DFT results

Cs2CdF4 (I4/mmm) was studied in DFT-r2SCAN, where its nearest neighbours (Cd–F) equals 2.21 Å and its nearest neighbours (Cs–F) equals 2.98 Å.
C5H12ClNO2 (P21) was studied in r2SCAN+rVV10, where its nearest neighbours (H–O) equals 1.00 Å, its nearest neighbours (H–N) equals 1.03 Å, its nearest neighbours (C–H) equals 1.09 Å, its nearest neighbours (C–O) equals 1.22 Å and its nearest neighbours (H–Cl) equals 1.97 Å.
Within r2SCAN+rVV10, C8H8N8O7 (P-1) is found to have a nearest neighbours (C–C) of 1.37 Å.
Within DFT-r2SCAN, Mg3Al13 (Amm2) is found to have a nearest neighbours (Al–Al) of 2.82 Å and a nearest neighbours (Mg–Al) of 2.85 Å.